{"formula": "Ca4MgSn3", "sg": "I4/mcm, tetragonal", "xc": "r2SCAN meta-GGA", "magnitude of e²qQ/h at the Mg site [MHz]": 1.31, "highest nuclear quadrupole resonance frequency of magnesium [MHz]": 0.392}
{"formula": "Rb2BaInAs2", "sg": "Pmc21, orthorhombic", "xc": "r2SCAN+rVV10", "magnitude of e²qQ/h at the In site [MHz]": 90.4, "highest nuclear quadrupole resonance frequency of indium [MHz]": 14.1}
{"formula": "CaZnAl", "sg": "Imm2, orthorhombic", "xc": "r2SCAN meta-GGA", "magnitude of e²qQ/h at the Al site [MHz]": 5.03, "highest nuclear quadrupole resonance frequency of aluminum [MHz]": 1.51}
{"formula": "Ba2Ag3ZnSb4", "sg": "P-4m2", "xc": "r2SCAN+rVV10", "magnitude of e²qQ/h at the Zn site [MHz]": 2.22, "highest nuclear quadrupole resonance frequency of zinc [MHz]": 0.666}
{"formula": "TaNbMnRu", "sg": "P4mm, tetragonal", "xc": "r2SCAN meta-GGA", "magnitude of e²qQ/h at the Nb site [MHz]": 0.622, "highest nuclear quadrupole resonance frequency of niobium [MHz]": 0.104, "EFG Vzz (Mn) [×10²¹ V/m²]": 0.89, "(Vxx − Vyy)/Vzz at the Mn site": 0.00, "magnitude of e²qQ/h at the Mn site [MHz]": 7.07, "highest nuclear quadrupole resonance frequency of manganese [MHz]": 2.12}
{"formula": "Sr4RuNbO8", "sg": "Cmmm, orthorhombic", "xc": "r2SCAN meta-GGA", "magnitude of e²qQ/h at the Nb site [MHz]": 26.4, "highest nuclear quadrupole resonance frequency of niobium [MHz]": 4.39}
{"formula": "ScTiIr", "sg": "Pnma, orthorhombic", "xc": "r2SCAN meta-GGA", "magnitude of e²qQ/h at the Ti site [MHz]": 10.6, "highest nuclear quadrupole resonance frequency of titanium [MHz]": 2.19}
{"formula": "YAcPuO6", "sg": "P-31c, trigonal", "xc": "r2SCAN+U", "magnitude of e²qQ/h at the O site [MHz]": 2.20, "highest nuclear quadrupole resonance frequency of oxygen [MHz]": 0.643}